Simulation summary

formula; symmetry; system; functional; remark; result
free-standing (100) slab of tetragonal (P42/nmc) ZrO₂ with 3 cation layers; -; pristine surface, indexed using lattice parameters 3.6, 3.6 and 5.2 Å; r2SCAN+rVV10; "not checked against measurements; the film left that phase as it relaxed, and what it became depends on the search"; "mean bond length of O bound to 2 cations (at the face with the higher vacuum level) 1.97 Å; mean Bader charge of O bound to 2 cations (at the face with the higher vacuum level) -1.24 e; mean bond length of O bound to 3 cations (at the face with the higher vacuum level) 2.14 Å; mean Bader charge of O bound to 3 cations (at the face with the higher vacuum level) -1.34 e"
an isolated pair of neutral Ga and Pb atoms; -; lowest electronic state found, relative to the separate atoms; scalar-relativistic r2SCAN; "not checked against measurements; lacks spin-orbit coupling, which matters here"; "interaction energy (1.1 Å apart) 133.7 eV; interaction energy (1.2 Å apart) 84.31 eV; interaction energy (1.3 Å apart) 53.67 eV; interaction energy (1.4 Å apart) 34.31 eV; interaction energy (1.5 Å apart) 21.86 eV; interaction energy (1.6 Å apart) 13.75 eV"
ZrHfO₄; Pc, #7; C(O), polar orthorhombic phase, Hf and Zr in alternate (001) planes, charge +1, spin 1/2, on the O site with 2 Hf and 2 Zr at a mean 2.19 Å, about C1 symmetry, nucleus: O with 1 C at 1.43 Å, 2 Zr at 2.14 to 2.17 Å and 2 Hf at 2.72 to 2.75 Å, 1.43 Å from the atom with the most spin; r2SCAN on HSE06 geometries; this charge is never the stable one; "quadrupole coupling eQVzz/h of ¹⁷O -7.78 MHz; net spin on the atom (in its Voronoi cell) 0.107 electrons"
amorphous phase of In-Ga-Zn-O with 2:1:2 cation stoichiometry; -; O atom (bonded to 2 In, 1 Ga and 1 Zn at 1.97 to 2.18 Å), defect-free quenched configuration #3; LAK on r2SCAN geometries; "such values missed their lab check; a learned potential made the glass; the sign means little, as η is near 1"; quadrupole coupling C_Q of ¹⁷O 1.98 MHz